V3Cr3Ge2 (R32, no. 155) by HSEsol → calculated energy band gap 0.00 eV
La3AuS6 (P-1), (110) surface, 14.2 Å film by DFT-HSE06 → calculated energy band gap 1.57 eV
ZrNiGe (P63mc, no. 186), (10-10) facet, 3.5-Å-thick slab by HSEsol → calculated energy band gap 0.00 eV
ZrPtSSe3 (Pm, no. 6), sheet, 3L by DFT (LDA) → calculated energy band gap 0.33 eV